First-principles data

Compound; Space group; Case; Theory; Remark; Result
wurtzite aluminum nitride; -; hydrogen–vacancy defect pair (H_i–v_Al), charge 0, Cs symmetry, local vibrational mode: the 3rd highest of 3, a bend or wag of H across its bond to N; HSE06 at r2SCAN's lattice; the ground state's spin is unsure; harmonic wavenumber 954 cm-1
beta-silicon nitride; -; titanium–silicon defect pair (Ti_Si–Si_N), charge +3, Cs symmetry, local vibrational mode: the highest of 4, mainly a stretch of N-Si; PBEsol at r2SCAN's lattice; may lie within the host's longitudinal optical band; harmonic wavenumber 1128 cm-1
HfO2; Pca21; F on O's site next to interstitial H, charge 0, at a 3-fold site of O, C1 symmetry, local vibrational mode: the 2nd highest of 3; r²SCAN; -; "harmonic wavenumber 1250 cm-1; harmonic wavenumber (D in place of the defect's H) 911 cm-1"
OH/H-terminated Si(100)-(2×1) (one of each per dimer, all OH on the same side of the dimer row); -; band of the umbrella of CH3 bonded to Si (3 modes per cell) at the reacting site after the step O-H* + SiMe3(NMe2) → O-SiMe3* + HNMe2, 1.2 nm² cell; r2SCAN+rVV10; the product may have lower forms; "harmonic wavenumber (intensity-weighted mean) 1263 cm-1; harmonic wavenumber with D in place of H 1009 cm-1"
wurtzite gallium nitride; -; nitrogen–aluminum defect pair (N_i–Al_Ga), charge -1, C1 symmetry, local vibrational mode: the 8th highest of 8, in a phonon gap; r²SCAN; its lab check passed, but had no case like this; "harmonic wavenumber 383 cm-1; harmonic wavenumber (¹⁵N in place of ¹⁴N at the defect's N) 382 cm-1"
clean Si0.75Ge0.25(001)-2×1; -; band of the antisymmetric deformation of GeH3 bonded to Si (2 modes per cell) at the reacting site after the step GeH4(g) → GeH3* + H* (at the two atoms of one dimer (bare Si and bare Si)), 2.4 nm² cell; rev-vdW-DF2; the product may have lower forms; harmonic wavenumber (intensity-weighted mean) 844 cm-1
gaseous P4⁺; -; doublet, cation of: tetraphosphorus; ωB97X-D3(BJ); -; "harmonic wavenumber (mode 1 of 6 in ascending order) 280 cm-1; harmonic wavenumber (mode 2 of 6 in ascending order) 338 cm-1; harmonic wavenumber (mode 3 of 6 in ascending order) 370 cm-1; harmonic wavenumber (mode 4 of 6 in ascending order) 544 cm-1; harmonic wavenumber (mode 5 of 6 in ascending order) 545 cm-1; harmonic wavenumber (mode 6 of 6 in ascending order) 659 cm-1"
amorphous SiO2 slab bearing 4.1 OH per square nanometer of surface; -; band of the torsion of OH bonded to Si (one mode per cell) at the reacting site after the step O-H* + SiH3(NiPr2) → O-SiH3* + HNiPr2, 1.5 nm² cell; PBEsol; "such values missed their lab check in r2SCAN+rVV10; one small patch, and a learned potential made the glass; the product may have lower forms; less sure, as it couples to atoms that were held"; harmonic wavenumber 586 cm-1